- monoclinic Li2Ni2O6Te (C2/m, No. 12): r²SCAN (remark: not the ground state) electron effective mass 0.65 mₑ
- trigonal Ga3In5SSe7 (P3m1, No. 156): r2SCAN+D3(BJ) electron effective mass 0.17 mₑ
- Sr2RuFeSe6 (C2/m): GGA-PBEsol (remark: not the ground state) average DOS within approximately ±0.2 eV of the Fermi level 0.860 states/eV per atom, spin polarisation near the Fermi level -17.68 %, largest atomic spin magnetic moment 2.983 μ_B
- rhombohedral Cl6K2NaY (R-3, No. 148): GGA-PBEsol median photon energy hν for optical transitions 9.200 eV